{"compound": "wurtzite AlN", "space_group": "P63mc", "system": "(10-10) surface, 10.7 Å thick", "method": "PBE+D3", "remark": "doubtful: it includes the strain energy of another functional's geometry", "γ_surf [J m⁻²]": 2.8}
{"compound": "CuO", "space_group": "P42/mmc", "system": "(101) surface, 10.1 Å film", "method": "vdW-DF2", "remark": "doubtful: it includes the strain energy of another functional's geometry", "γ_surf [J m⁻²]": 0.7}
{"compound": "AgAu3", "space_group": "C2/m", "system": "(010) surface, 4.3 Å thick", "method": "EAM (force field)", "γ_surf [J m⁻²]": 1.2}
{"compound": "AlNi", "space_group": "Pmmn", "system": "(001) surface, 15.3 Å thick", "method": "EAM (force field)", "γ_surf [J m⁻²]": 1.7}
{"compound": "LaNiSi2", "space_group": "Cmcm", "system": "(001) surface, 4.1 Å film", "method": "r2SCAN+rVV10", "remark": "doubtful: it includes the strain energy of another functional's geometry", "γ_surf [J m⁻²]": 1.6}
{"compound": "PdSiW", "space_group": "Pnma", "system": "(010) surface, 5.5 Å thick", "method": "PET-MAD-S 1.6 (machine-learned potential)", "γ_surf [J m⁻²]": 2.1}
{"compound": "TiMoFe2", "space_group": "P4/mmm", "system": "(110) surface, 4.2 Å film", "method": "PET-OMat-S (machine-learned potential)", "γ_surf [J m⁻²]": 2.3}
{"compound": "ZrCoBi", "space_group": "F-43m", "system": "(110) surface, 6.6 Å film", "method": "PET-OMat-S (machine-learned potential)", "γ_surf [J m⁻²]": 1.4}
{"compound": "AgCeSb2", "space_group": "P4/nmm", "system": "(100) surface, 6.5 Å thick", "method": "PBEsol", "γ_surf [J m⁻²]": 1.1}
{"compound": "orthorhombic Cu2GeSe3", "system": "(010) surface, 11.9 Å thick", "method": "r2SCAN", "remark": "doubtful: it includes the strain energy of another functional's geometry", "γ_surf [J m⁻²]": 0.3}
{"compound": "Ti2CN", "space_group": "R-3m", "system": "(11-20) surface, 6.0 Å film", "method": "PET-OMAD-S (machine-learned potential)", "γ_surf [J m⁻²]": 3.5}
{"compound": "FeNiPt", "space_group": "P3m1", "system": "(11-20) surface, 4.0 Å thick", "method": "SevenNet-0 (machine-learned potential)", "γ_surf [J m⁻²]": 1.9}
{"compound": "MoN2W", "space_group": "Imm2", "system": "(100) surface, 4.3 Å thick", "method": "PBEsol", "γ_surf [J m⁻²]": 2.3}
{"compound": "Zr3Al", "space_group": "P63/mmc", "system": "(0001) surface, 10.0 Å film", "method": "r2SCAN", "γ_surf [J m⁻²]": 1.8}
{"compound": "BaSi2", "space_group": "P6/mmm", "system": "(11-20) surface, 4.1 Å thick", "method": "PBE", "remark": "doubtful: it includes the strain energy of another functional's geometry", "γ_surf [J m⁻²]": 0.6}
{"compound": "LiO2Sc", "space_group": "P41212", "system": "(001) surface, 9.9 Å thick", "method": "rSCAN", "remark": "doubtful: it includes the strain energy of another functional's geometry", "γ_surf [J m⁻²]": 1.3}
{"compound": "hcp Cd", "system": "(0001) surface, 10.6 Å thick", "observed": "Cd (phase not stated): mean surface energy 0.67 J/m² (573 K)", "method": "PBEsol", "γ_surf [J m⁻²]": 0.5}
{"compound": "zinc-blende GaP", "space_group": "F-43m", "system": "(110) surface, 11.7 Å film", "observed": "surface energy 1.9 J/m² (zinc-blende, (110) face)", "method": "PET-OMat-S+D3(BJ) (machine-learned potential)", "γ_surf [J m⁻²]": 1.0}
{"compound": "InAl2As3", "space_group": "Imm2", "system": "(010) surface, 12.4 Å film", "method": "SCAN", "remark": "doubtful: it includes the strain energy of another functional's geometry", "γ_surf [J m⁻²]": 0.8}
{"compound": "GaN2OP", "space_group": "Cm", "system": "(010) surface, 17.6 Å thick", "method": "PBEsol", "γ_surf [J m⁻²]": 2.2}
{"compound": "Al4CuRu", "space_group": "R-3m", "system": "(11-20) surface, 6.2 Å thick", "method": "r2SCAN", "remark": "doubtful: it includes the strain energy of another functional's geometry", "γ_surf [J m⁻²]": 1.5}
{"compound": "Te", "space_group": "Pm-3m", "system": "(001) surface, 6.4 Å thick", "method": "r2SCAN", "γ_surf [J m⁻²]": 0.3}
{"compound": "NbP2Ta", "space_group": "Imm2", "system": "(010) surface, 8.3 Å thick", "method": "PBEsol", "γ_surf [J m⁻²]": 3.0}
{"compound": "β-N4Si3", "system": "(0001) surface, 4.4 Å thick", "observed": "N4Si3 (phase not stated): mean surface energy 1.8 J/m² (clean powder)", "method": "PBE+D3(BJ)", "remark": "doubtful: it includes the strain energy of another functional's geometry", "γ_surf [J m⁻²]": 3.2}